DFT results

r2SCAN+D3(BJ) gives a neutral vacant sulfur site (site 1 of 4) in WMo3S8 [Pmm2, No. 25] (24-atom host supercell) a mean outward shift of the defect site's first shell of neighbours of -0.035 Å and a largest shift of a host atom of 0.046 Å. DFT (PBE) predicts that a (110)-oriented TaV4 surface [C2/m, No. 12] (slab thickness = 12.2 Å) has a density of states within about 0.2 eV of the Fermi level of 1.522 states/eV per atom. DFT-LDA predicts that Ge2Sb2Se2S3 [Cm] has a volume of 22.9 Å³/atom. PET-OMat-S (machine-learned potential) predicts that Sr2SbVO6 [Amm2, No. 38] has a bulk modulus of 70 GPa. r2SCAN meta-GGA predicts that YIn3O6 [Pm, No. 6] (remark: doubtful: the cell and its end members may not have kept one structure) has an energy of mixing from Y2O3 and In2O3 in the P21/m structure of 0.168 meV/atom. PBE+D3(BJ) predicts that the (11-20) surface of MgGeN2 [P3m1] (8.1 Å film) (remark: doubtful: it includes the strain energy of another functional's geometry) has a surface energy of 1.50 J/m2. PBE+D3(BJ) gives HfTiS2Se2 [P2/m, No. 10] a volume of 21.1 Å³/atom. PBE0@PBE gives a (11-20)-oriented Al2AsSb surface [P3m1, No. 156] (slab thickness = 8.4 Å) an ionization energy of 5.81 eV.